r²SCAN + spin-orbit coupling gives holes in BaAg2SiTe2Se2 in C2 (remark: The undoped crystal's own electrons and holes change the coefficient by 10 μV/K or more up to 10¹⁸ per cm³ at 600 K and up to 10¹⁹ at 900 K, and the second set's often at heavier doping and lower temperature too. Those values hang on the gap, and on giving electrons and holes the same relaxation time. r2SCAN usually makes a gap too narrow. HSE06 gives these bands a gap of 0.93 eV) a thermopower S with 1e+18 carriers/cm³ at 900 K of 185 uV/K, a thermopower S with 1e+19 carriers/cm³ at 900 K of 308 uV/K and a thermopower S with 1e+20 carriers/cm³ at 900 K of 144 uV/K. r²SCAN + spin-orbit coupling predicts that holes in double perovskite tricalcium tungstate (remark: The holes are so heavy that they may hop rather than move in bands, which the calculation assumes) has a maximum S²σ/τ at 300 K of 16 ×10¹⁰ W/(m K² s), a maximum S²σ/τ at 600 K of 18 ×10¹⁰ W/(m K² s) and a maximum S²σ/τ at 900 K of 17 ×10¹⁰ W/(m K² s).